First-principles data

A cadmium-for-gallium substitution (Cd_Ga) in GaVSe4 (I-4) (12.5% Cd substitution) was studied in LDA, where its calculated energy gap between occupied and unoccupied states equals 0.000 eV.